DFT results

transition-state theory on rev-vdW-DF2//r2SCAN+rVV10 gives the reaction SiH3CH3(g) → SiH2CH3* + H* (dissociative adsorption) at the two atoms of one dimer (bare Si and bare Si) on clean Si(001)-2×1, with one P atom in the nearest like top site that isn't bonded to the site (2.36 nm² cell) (remark: r2SCAN+rVV10 missed its lab check on barriers) a log10 of the rate of crossing the barrier in s⁻¹ (from the gas at 1 Torr, per free site, 400 °C) of 2.4, a log10 of the rate of crossing the barrier in s⁻¹ (from the gas at 1 Torr, per free site, 600 °C) of 2.3, a log10 of the rate of crossing the barrier in s⁻¹ (from the gas at 1 Torr, per free site, 800 °C) of 2.3, a log10 of the rate of crossing the barrier in s⁻¹ (from the gas at 1 Torr, per free site, 1000 °C) of 2.3, a log10 of the rate constant of crossing the barrier in s⁻¹ (from the adsorbed state, 400 °C) of 9.2 and a log10 of the rate constant of crossing the barrier in s⁻¹ (from the adsorbed state, 600 °C) of 9.9.
HSE06 on r2SCAN geometries predicts that an O atom (bonded to 3 In and 1 Zn; 2.53 Å from the defect) at interstitial H (charge +1; as a hydroxyl; nearest metals Zn at 2.4 Å, In at 2.5 Å, In at 2.6 Å, In at 2.7 Å and In at 2.7 Å) in amorphous mixed oxide of indium, gallium and zinc in the atomic proportions 4:1:1 (remark: such values missed their lab check; a learned potential made the glass) has a quadrupole coupling C_Q of ¹⁷O of 4.10 MHz.
DD-r2SCAN gives the Mo_Hf defect in m-HfO₂ (lowest-energy structure taken separately for each charge) (remark: the supercell may bias an open shell's anisotropy; not checked against measurements) a lowest principal value of the elastic dipole (positive if it expands the crystal) (charge -1, Fermi level at the valence band top) of -1.3 eV, a middle principal value of the elastic dipole (positive if it expands the crystal) (charge -1, Fermi level at the valence band top) of 3.6 eV and a highest principal value of the elastic dipole (positive if it expands the crystal) (charge -1, Fermi level at the valence band top) of 8.6 eV.
HSE06 gives the Y_Si defect in Si (charge 0, spin 1/2, about C1 symmetry, nucleus: Y with 6 Si at 2.70 to 3.31 Å, part of the defect, 2.8 Å from the atom with the most spin) (remark: sensitive to the k-mesh) a net spin on the atom (in its Voronoi cell) of 0.047 electrons, a net p spin on the atom (in its PAW sphere) of 0.039 electrons, a net d spin on the atom (in its PAW sphere) of 0.024 electrons and a net f spin on the atom (in its PAW sphere) of 0.002 electrons.